Calculated properties

At the GGA-PBEsol level, the band of the antisymmetric Si-Cl stretch of Cl bonded to Si (2 modes per cell) at the reacting site after the step SiHCl3(g) → SiCl3* + H* (at two bonded surface atoms (bare Si and bare Si)) on Si(110) with adsorbed H covering the rest of the surface (simulation cell of 1.3 nm²) (remark: not checked against measurements; the product may have lower forms; rough, from few k-points) shows an infrared intensity per cell, sum of the two in-plane polarizations of 350 km/mol.
According to rev-vdW-DF2, the band of the torsion of OH bonded to Si (one mode per cell) at the reacting site after the step O-H* + HfCp(NMe2)3 → O-Hf(C5H5)(NMe2)2* + HNMe2 on α-cristobalite SiO2(101) with 4.9 single silanols per nm² (1.6 nm² cell) (remark: not checked against measurements; the product may have lower forms) has an infrared intensity per cell for polarization perpendicular to the surface of 1.8 km/mol.
According to GGA-PBEsol, the band of the antisymmetric C-F stretch of CF bonded to C and two F (mixed with the skeletal bend at C bonded to C and three F; the higher in wavenumber of 2 such; one mode per cell) at the reacting site after the step OH* + CF3COOH → O2CCF3* + H2O on hydroxyl-terminated monoclinic HfO$_2$($\bar{1}$11) with 2.3 terminal and 2.3 bridged OH per nm² (simulation cell of 1.3 nm²) (remark: not checked against measurements; the product may have lower forms) has an infrared intensity per cell for polarization perpendicular to the surface of 120 km/mol.
According to rev-vdW-DF2, the band of the Si-N stretch of NH2 bonded to Si (mixed with the motion of the slab's own bonds; one mode per cell) at the reacting site after the step N-H* + SiMe3(NMe2) → N-SiMe2(NMe2)* + CH4 on β-phase Si$_3$N$_4$ (0001) surface with areal densities of 6.0 NH$_2$/nm² and 6.0 NH/nm² (simulation cell of 1.5 nm²) (remark: not checked against measurements; the product may have lower forms) has an infrared intensity per cell for polarization perpendicular to the surface of 5.1 km/mol.
At the rev-vdW-DF2 level, the band of the Ge-H stretch of GeH bonded to three Ge (4 modes per cell) at the reacting site after the step Ge-H* + Hf(NEtMe)4 → Ge-Hf(NEtMe)3* + HNEtMe on H–Ge(100)(2×1) with one Ge–H bond per dimer atom (simulation cell of 1.3 nm²) (remark: not checked against measurements; the product may have lower forms) shows an infrared intensity per cell for polarization perpendicular to the surface of 76 km/mol.